First-principles data

formula & system & functional & remark & result \\
\hline
scission of surface-bound CH₃C(O)₂CC(CH₂)O into surface-bound CH₃C(O)O and CH₂C(C)O on Rh(211) & - & harmonic transition-state theory on rev-vdW-DF2 & this method missed its lab check on barriers & log₁₀ of the forward rate constant k_f (s⁻¹) at 200 °C 7.4; log₁₀ of the forward rate constant k_f (s⁻¹) at 300 °C 8.5; log₁₀ of the forward rate constant k_f (s⁻¹) at 400 °C 9.3; log10 of the backward rate constant in site⁻¹ s⁻¹ at 300 °C and unit coverages -5.9 \\
the reaction SiCH3* + H* → CH4* + Si* on Si-terminated ZrSi2(021) (axes c < a < b) & - & harmonic transition-state theory on rev-vdW-DF2 & this method missed its lab check on barriers & base-10 logarithm of the per-site forward rate constant in s⁻¹ at 200 °C and unit coverages -11.6; base-10 logarithm of the per-site forward rate constant in s⁻¹ at 300 °C and unit coverages -7.3; base-10 logarithm of the per-site forward rate constant in s⁻¹ at 400 °C and unit coverages -4.2; log10 of the backward rate constant in site⁻¹ s⁻¹ at 300 °C and unit coverages -4.2 \\
TiSi₂(111) surface reaction TiI₄* → TiI₃* + I* (C54 structure, Si-terminated slab, 17.6 at./nm² of preadsorbed Ti) & periodic surface cell of 1.36 square nanometres & harmonic transition-state theory on optB88-vdW//rev-vdW-DF2 & the same calculation in rev-vdW-DF2 missed its lab check on clean surfaces' barriers; an adsorbed state may be short-lived; it may split as it lands; may be too fast, as any rise to the separated fragments isn't counted & log₁₀ of the forward rate constant k_f (s⁻¹) at 200 °C 11.5; log₁₀ of the forward rate constant k_f (s⁻¹) at 300 °C 11.7; log₁₀ of the forward rate constant k_f (s⁻¹) at 400 °C 11.9 \\
the reaction SiHI2* → SiHI* + I* on Si-terminated PtSi(011) (axes b < a < c) & - & harmonic transition-state theory on r²SCAN+rVV10//rev-vdW-DF2 & the same calculation in rev-vdW-DF2 missed its lab check on barriers; the saddle has no imaginary mode on a rigid slab & log₁₀ of the forward rate constant k_f (s⁻¹) at 200 °C 10.3; log₁₀ of the forward rate constant k_f (s⁻¹) at 300 °C 10.6; log₁₀ of the forward rate constant k_f (s⁻¹) at 400 °C 10.9; log10 of the backward rate constant in site⁻¹ s⁻¹ at 300 °C and unit coverages 6.8 \\
Ta(NH₃)I₅(ads) → Ta(NH₃)I₄(ads) + I(ads) on ε-TaN(101̄1) (N termination) & - & harmonic transition-state theory on optB88-vdW//rev-vdW-DF2 & the same calculation in rev-vdW-DF2 missed its lab check on barriers & log₁₀ of the forward rate constant k_f (s⁻¹) at 200 °C 12.0; log₁₀ of the forward rate constant k_f (s⁻¹) at 300 °C 12.0; log₁₀ of the forward rate constant k_f (s⁻¹) at 400 °C 12.1; log10 of the backward rate constant in site⁻¹ s⁻¹ at 300 °C and unit coverages -17.4 \\
reaction NH* → H* + N* on Mo/N-terminated β-Mo2N(001) & - & harmonic transition-state theory on RPBE//rev-vdW-DF2 & - & log₁₀ of the forward rate constant k_f (s⁻¹) at 200 °C 2.6; log₁₀ of the forward rate constant k_f (s⁻¹) at 300 °C 4.5; log₁₀ of the forward rate constant k_f (s⁻¹) at 400 °C 5.8; log10 of the backward rate constant in site⁻¹ s⁻¹ at 300 °C and unit coverages 2.9 \\
reaction Ni(EtCp)2* + H* → Ni(EtCp)* + EtCpH* on Ni-terminated δ-Ni2Si(100) (axes b < a < c) & EtCpH: 1-ethylcyclopentadiene & harmonic transition-state theory on r²SCAN+rVV10//rev-vdW-DF2 & the same calculation in rev-vdW-DF2 missed its lab check on barriers; the path may rise further; only an estimate, as no saddle converged & base-10 logarithm of the per-site forward rate constant in s⁻¹ at 200 °C and unit coverages 3.5; base-10 logarithm of the per-site forward rate constant in s⁻¹ at 300 °C and unit coverages 5.1; base-10 logarithm of the per-site forward rate constant in s⁻¹ at 400 °C and unit coverages 6.2; log10 of the backward rate constant in site⁻¹ s⁻¹ at 300 °C and unit coverages -19.1 \\
CH₂CC(ads) → CHCC(ads) + H(ads) on Si-terminated NiSi₂(111) & - & harmonic transition-state theory on RPBE//rev-vdW-DF2 & - & log₁₀ of the forward rate constant k_f (s⁻¹) at 200 °C -3.5; log₁₀ of the forward rate constant k_f (s⁻¹) at 300 °C -0.6; log₁₀ of the forward rate constant k_f (s⁻¹) at 400 °C 1.5; log10 of the backward rate constant in site⁻¹ s⁻¹ at 300 °C and unit coverages 3.8 \\